| formula | functional | O adsorption energy at 1/4 ML coverage [eV] | O adsorption energy (θ = 1/4 → 1/2 ML) [eV] | E_ads(O) from 1/2 to 1 ML [eV] |
|---|---|---|---|---|
| oxygen on the (0001) face of rhenium | r²SCAN (VASP, free layers: 2, k points: 12, layers: 4) | -3.72 | -3.58 | -3.14 |